Simulation summary

## body-centered cubic columbium, substitutional Mo (Mo(Nb))
GGA-PBEsol results
remark: this method makes the host too soft in shear; this method missed its lab check
slope of the formation energy with tensile biaxial strain in the (110) plane: 14 meV/%
slope of the formation energy with tensile strain under uniaxial stress along [100]: 9 meV/%